## Q³ α-cristobalite SiO2(101) surface (4.9 SiOH nm⁻²), band of the symmetric C-H stretch of CH3 bonded to N (4 modes per cell) at the reacting site after the step O-SiMe3* + ZrCp(NMe2)3 → O-Zr(C5H5)(NMe2)2* + SiMe3(NMe2) (earlier: SiMe3(NMe2) binds at O-H and loses NMe2 as HNMe2), supercell cross-section 1.6 nm²
rev-vdW-DF2 results
remark: such values missed their lab check in r2SCAN+rVV10; the product may have lower forms
intensity-weighted harmonic frequency ΣI_iω_i/ΣI_i: 2872 1/cm